Task: estimate the r2SCAN+D3(BJ) result for ZrMoSe4 (Cm).
Answer: lattice constant a 16.50 Å, lattice constant b 3.492 Å, lattice constant c 12.11 Å, density 6.152 g/cm³, mean distance to the nearest neighbour 2.584 Å and β of the conventional cell 128.9 °